{"compound": "Sr2FeTaO6", "system": "(010) film, about 11 Å thick", "method": "HSE06", "remark": "not the ground state", "theoretical energy gap [eV]": 2.8}